Calculated properties

Calculations on the reaction Hf(MeCp)2Me2 → Hf(MeCp)2Me* + Me* (Hf(MeCp)2Me2 = dimethylbis(methylcyclopentadienyl)hafnium) on pristine Cu(111) (surface cell area 1.48 nm²) with r2SCAN+rVV10 yield a Hf-C distance at the transition state (a bond that the reaction breaks) of 2.84 Å and a lower bound on the transition state's imaginary frequency of 33 cm-1.
With r2SCAN+rVV10, we obtain for the reaction HfCp(NMe2)3 → Hf(NMe2)3* + C5H5* (HfCp(NMe2)3 = (cyclopentadienyl)tris(dimethylamido)hafnium) on bare NiAl(110) slab (surface cell area 0.92 nm²) (remark: crowded by its periodic images) a Hf-C distance at the transition state (a bond that the reaction breaks, shortest of 5) of 3.15 Å, a Hf-C distance at the transition state (a bond that the reaction breaks, longest of 5) of 4.82 Å and a lower bound on the transition state's imaginary frequency of 26 cm-1.
With r2SCAN+rVV10, we obtain for the reaction Hf(MeCp)2Me2 → Hf(MeCp)2Me* + Me* (Hf(MeCp)2Me2 = dimethylbis(methylcyclopentadienyl)hafnium) on pristine Ru(0001) (surface cell area 1.57 nm²) a Hf-C distance at the transition state (a bond that the reaction breaks) of 3.39 Å and a lower bound on the transition state's imaginary frequency of 252 cm-1.